First-principles data

crystal & case & theory & remark & net s spin on the atom (in its PAW sphere) [electrons] & net p spin on the atom (in its PAW sphere) [electrons] & net d spin on the atom (in its PAW sphere) [electrons] \\
\hline
amorphous InGaZnO$_{4}$ (a-InGaZnO$_{4}$) & In atom (neighbours O at 2.08, 2.18, 2.23, 2.28 and 2.33 Å; nearest metal Zn at 3.03 Å; 2.13 Å from the defect) with the most spin in its sphere at an O vacancy (charge +1; the missing O was bonded to 2 In and 2 Zn; nearest metals Zn at 1.9 Å, In at 2.1 Å, In at 2.4 Å, Ga at 3.0 Å and Zn at 3.4 Å) & LAK on r²SCAN geometries & a learned potential made the glass; it may ionize in a larger cell; this form is never the stable one in HSE06 & 0.063 & 0.060 & 0.010 \\